Simulation summary

formula	case	method	remark	result
gaseous MoMeF5	name: pentafluoro(methyl)molybdenum	binary-encounter-Bethe (BEB) theory on Hartree-Fock orbitals with an ωB97M-V threshold	not checked against measurements; Hartree-Fock's electronic state may differ from DFT's	total electron-impact ionization cross section at 100 eV 10.4 Å²; total electron-impact ionization cross section at 200 eV 9.61 Å²; total electron-impact ionization cross section at 500 eV 6.39 Å²; total electron-impact ionization cross section at 1000 eV 4.08 Å²
a-InGaZnO (In:Ga:Zn = 4:1:1)	O atom (of a hydroxyl; neighbours Zn at 2.02 Å (which has 4 O), In at 2.25 Å (5 O), In at 2.40 Å (5 O); H at 0.992 Å; 0.99 Å from the defect) at interstitial H (charge +1; as a hydroxyl; nearest metals Zn at 2.5 Å, In at 2.6 Å, Ga at 2.6 Å, In at 2.7 Å and In at 3.0 Å)	LAK with a full core hole on r2SCAN geometries	such values missed their lab check; a learned potential made the glass	O K-edge absorption onset shift relative to the same atom without the defect 2.14 eV; defect-induced shift of the same atom's O K-edge absorption centroid 1.13 eV
a free-standing (100) film of 6 cation layers cut from rutile (P42/mnm) TiO2	2×2 cell, with 3 HF taken up on each face per 54 Å² cell	one-shot HSE06 on r2SCAN+rVV10 orbitals and geometries	not checked against measurements	surface energy σ (mean of both faces, relative to the crystal and free HF at 0 K) -0.30 J/m²; mean HF uptake energy per molecule, relative to the adsorbate-free film (negative if downhill) -1.186 eV
the gas-phase reaction SiI(OMe)3 → Si(OMe)3 + I	-	PBE0-D3(BJ)	-	bond dissociation enthalpy (BDE) at 298 K 341.1 kJ/mol; ΔS of reaction at T = 298 K and p = 1 bar 147 J/(mol K)
Si(100) (2×1) reconstructed surface with every dimer atom capped by one H	reaction Si-H* + Ru(dmpd)2 → Si-Ru(dmpd)* + Hdmpd (with further changes of bonds; Ru(dmpd)2 = bis(2,4-dimethylpentadienyl)ruthenium), 1.18 nm² of surface per supercell	HSE06-D3(BJ)//r2SCAN+rVV10	r2SCAN+rVV10 missed its lab check on barriers; a lower path may exist; crowded by its periodic images; the saddle may be that of another motion	E_a from the adsorbed state 1.44 eV; ΔE_TS (vs. separated reactants) 0.71 eV
dissociative attachment (e + CaCl → Ca + Cl⁻, gas phase)	-	CCSD(T)//ωB97X-D3(BJ)	not checked against measurements	thermochemical threshold E_th(0 K) 0.57 eV
MoF adsorbed on Si-terminated hexagonal MoSi2(10-11)	-	optB88-vdW//rev-vdW-DF2	the same calculation in rev-vdW-DF2 missed its lab check	E_f [reference phases: Mo(s), HF(g), H2(g)] -0.90 eV
CoSi2 thermal ALD (Co(acac)2/purge/Si2H6/purge) on the Si-terminated (111) surface of CoSi2	doses: 10 Pa for 2 s then 100 Pa for 10 s, with 5 s purges, acac: acetylacetonate	a mean-field microkinetic model on RPBE//rev-vdW-DF2 (worse than guessing on published processes)	this model missed its lab check; growth from the precursor alone may be false; the model has no sink for the precursor's carbon, so any that stays limits growth; saturation is unsure, as dense layers rebuild the surface; no growth of CoSi2; that may be false, as this functional puts deposition too far uphill	net areal density of Co atoms added per cycle at 400 °C 0.00 atoms/nm²; net areal density of Si atoms added per cycle at 400 °C 0.00 atoms/nm²
gas-phase dissociation Ta(SiMe3)F4 → TaF4 + SiMe3	-	ωB97M-V//ωB97X-D3(BJ)	not checked against measurements	0 K bond dissociation energy 2.57 eV
gas-phase dissociative ionization e⁻ + iPr-fmd → CH3CHNCHNCH(CH3)2⁺ + CH3 + 2 e⁻	parent molecule: the neutral radical of the N,N'-diisopropylformamidinato ligand	B2GP-PLYP-D3(BJ)//ωB97X-D3(BJ)	not checked against measurements	thermochemical threshold E_th(0 K) 9.41 eV
a-InGaZnO (In:Ga:Zn = 5:1:6)	O atom (bonded to 3 In and 1 Zn; 2.50 Å from the defect) at an O vacancy holding two H (charge 0; as two H on metals; the missing O was bonded to 1 In and 3 Zn; nearest metals Zn at 1.9 Å, Zn at 1.9 Å, In at 2.1 Å, Zn at 2.2 Å and In at 3.6 Å)	r2SCAN	such values missed their lab check; a learned potential made the glass	¹⁷O quadrupole coupling constant (C_Q) -2.58 MHz; quadrupolar asymmetry parameter η_Q 0.75
a free-standing (-111) film of 5 cation layers cut from monoclinic (P21/c) HfO2	with 1 HF taken up on each face per 44 Å² cell	r2SCAN+rVV10	not checked against measurements; sensitive to the arrangement of H	effective coordination number (ECoN) of cation layer 1 from the higher-vacuum-level surface 6.2; effective coordination number (ECoN) of cation layer 2 from the higher-vacuum-level surface 6.8; effective coordination number (ECoN) of cation layer 3 from the higher-vacuum-level surface 6.7; effective coordination number (ECoN) of cation layer 4 from the higher-vacuum-level surface 6.8; effective coordination number (ECoN) of cation layer 5 from the higher-vacuum-level surface 6.2